Simulation summary

RbPbTlBr6 (space group P312), +1.5% biaxial strain in the (11-20) plane
functional: r2SCAN meta-GGA
lattice constant a: 7.631 Å
lattice constant c: 7.436 Å
density: 4.397 g/cm³
mean distance to the nearest neighbour: 2.886 Å
shortest distance from Tl to its first shell of neighbours: 2.774 Å
longest distance from Tl to its first shell of neighbours: 2.788 Å

Mg4YSc3Ir2 (space group Amm2), -2.25% biaxial strain in the (010) plane
functional: r2SCAN meta-GGA
lattice constant a: 4.394 Å
lattice constant b: 4.613 Å
density: 5.543 g/cm³
mean distance to the nearest neighbour: 2.876 Å
shortest distance from Sc to its first shell of neighbours: 2.691 Å
longest distance from Sc to its first shell of neighbours: 2.849 Å

kesterite-type Cu2ZnSnS4, +3.6% biaxial strain in the (001) plane
functional: r2SCAN meta-GGA
lattice constant a: 5.609 Å
lattice constant c: 10.33 Å
density: 4.490 g/cm³
mean distance to the nearest neighbour: 2.346 Å
shortest distance from Sn to its first shell of neighbours: 2.454 Å
longest distance from Sn to its first shell of neighbours: 2.454 Å
expt.: unstrained Cu2ZnSnS4 (kesterite, I-4): a = 5.427, c = 10.854 Å, density = 4.547 g/cm³ (powder, X-ray density, X-ray diffraction)

B3N2P (space group I-4m2)
functional: r2SCAN meta-GGA
lattice constant a: 2.785 Å
lattice constant c: 11.86 Å
density: 3.299 g/cm³
mean distance to the nearest neighbour: 1.676 Å
shortest distance from B to its first shell of neighbours: 1.636 Å
longest distance from B to its first shell of neighbours: 1.642 Å